Calculated properties

| Compound | Symmetry | Functional | Result |
|---|---|---|---|
| K2O9Si4 | P-1 | r2SCAN meta-GGA | energy separation ΔE to the next valence band 0.01 eV |
| K2NiVS4 | Fddd | r2SCAN+rVV10 | average partial charge on potassium by Bader partitioning 0.84 e; average partial charge on nickel by Bader partitioning 0.51 e; average partial charge on vanadium by Bader partitioning 1.53 e; average partial charge on sulfur by Bader partitioning -0.93 e |
| ordered Ba1.5Ca0.5Zn | P4mm | r2SCAN meta-GGA | average partial charge on barium by Bader partitioning 0.76 e; average partial charge on calcium by Bader partitioning 0.90 e; average partial charge on zinc by Bader partitioning -1.59 e |
| KO3P | P2_1/c | r2SCAN meta-GGA | theoretical bandgap 5.9 eV |
| Al4Mo2Yb | I4/mmm | r2SCAN meta-GGA | Re ε_r at 633 nm wavelength 3.3; imaginary dielectric function ε_2(633 nm) 18 |
| AlPd2SrZn | I-4m2 | r2SCAN meta-GGA | small-sphere absorption in water over the 400–700 nm range 30 μm²/μm³; small-sphere absorption in water over the 700–1350 nm range 3.6 μm²/μm³ |
| Ga4Pr9 | I4/m | r2SCAN meta-GGA | average partial charge on praseodymium by Bader partitioning 0.82 e; average partial charge on gallium by Bader partitioning -1.81 e |
| AlGeW | F222 | r2SCAN meta-GGA | DOS at the Fermi level 0.42 per eV per atom |